Simulation summary

PtAuZn2 (Pmmm) by r²SCAN -> V_zz at the Pt nucleus 11.1 ×10²¹ V/m², asymmetry parameter of the electric field gradient at Pt 0.58, V_zz at the Au nucleus -14.2 ×10²¹ V/m², asymmetry parameter of the electric field gradient at Au 0.84, magnitude of C_Q(Au) 188 MHz, highest pure quadrupole resonance frequency of gold 105 MHz
La2Ru3IrGe4 (P-4m2) by r²SCAN -> V_zz at the Ir nucleus 5.90 ×10²¹ V/m², asymmetry parameter of the electric field gradient at Ir 0.00